Computed values

Crystal	System	Theory	Remark	Molecular adsorption energy (negative if bound) [eV]
OH-terminated amorphous SiO2 (4.1 OH nm⁻²)	trichloro(cyclopentadienyl)hafnium adsorbed on a full inhibitor layer of acetic acid (bound by AcOH + OH* → C2H3O2* + H2O; 3.4 per nm²), less one molecule per cell,, 1.45 nm² periodic slab model	optB88-vdW//r²SCAN+rVV10	not checked against measurements; one patch of a glass that a learned potential made; the slab has a lower form	-1.02
W(110) (clean surface)	Si2Cl6 adsorbed on a full inhibitor layer of (dimethylamino)trimethylsilane (bound by SiMe3(NMe2) → SiC5H14N* + ½ H2; 2.0 per nm²), less one molecule per cell,, 1.48 nm² periodic slab model	optB88-vdW//r²SCAN+rVV10	not checked against measurements; its electronic state is in doubt	-1.05
NH2/NH-terminated amorphous Si3N4 (4.3 NH2/nm², 4.3 NH/nm²)	tricarbonyl(trimethylenemethane)ruthenium adsorbed on a full inhibitor layer of butyltrihydroxysilane (bound by Si(nBu)(OH)3 + NH2* → SiC4H11O3* + NH3; 3.4 per nm²), less one molecule per cell,, 1.16 nm² periodic slab model	rev-vdW-DF2//r²SCAN+rVV10	not checked against measurements; one patch of a glass that a learned potential made; the reference layer relaxed to a lower form; the slab has a lower form	-0.64
Ru(0001) (clean surface)	(1-ethyl-1,4-cyclohexadiene)(ethylbenzene)ruthenium adsorbed on a full inhibitor layer of butylphosphonic acid (bound by BuPO3H2 → PC4H10O3* + ½ H2; 5.7 per nm²), 1.57 nm² periodic slab model	optB88-vdW//r²SCAN+rVV10	not checked against measurements; crowded by its periodic images; the reference layer relaxed to a lower form	-1.03
Mo(110) (clean surface)	bis(tert-butylimido)bis(dimethylamido)molybdenum adsorbed on a full inhibitor layer of aniline (bound by aniline → C6H6N* + ½ H2; 2.6 per nm²), less one molecule per cell,, 1.54 nm² periodic slab model	r²SCAN+rVV10	not checked against measurements	-1.15
Cu(111) (clean surface)	HfCl4 adsorbed on a full inhibitor layer of benzotriazole (bound by benzotriazole → C6H4N3* + ½ H2; 4.7 per nm²), 1.48 nm² periodic slab model	optB88-vdW//r²SCAN+rVV10	not checked against measurements	-0.44